Simulation summary

formula  case  method  partial charge of the reacting Cu atom at the transition state from Bader analysis [e]  partial charge of the reacting O atom at the transition state from Bader analysis [e]  partial charge of the reacting H atom at the transition state from Bader analysis [e]
Cu (111), bare  reaction PhPO3H2 → C6H6O3P* + H* (by O-H scission; PhPO3H2 = phenylphosphonic acid), 0.88 nm² surface unit cell  r2SCAN+rVV10  0.03  -1.44  0.12